Computed values

## Cu3ZnNi4V16O48 (space group C2)
hybrid DFT (HSE06) results
formation energy: -2.15 eV/atom

## Cu2HgSiSe3S (space group Cm)
hybrid DFT (HSE06) results
calculated min. direct gap: 1.11 eV

## V3GeN (space group Cmcm)
DFT (PBEsol) results
ρ_calc: 6.90 g/cm³
formation energy with respect to competing phases: 6 meV/atom
density of states at the Fermi energy: 0.80 per eV per atom

## AgCuCdGeSe4 (space group I-4), elements: metals
r²SCAN+rVV10 results
formation energy E_f of the most favorable swap defect between two different elements: 0.22 eV